Calculated properties

When the band of the Si-H stretch of SiH bonded to three Si (one mode per cell) at the reacting site after the step GeH4(g) → GeH3* + H* (at two bonded surface atoms (bare Si and bare Si)) on otherwise H-covered Si(110) (1.3 nm² cell) is calculated with rev-vdW-DF2 (remark: the product may have lower forms), the harmonic wavenumber is 2066 cm-1.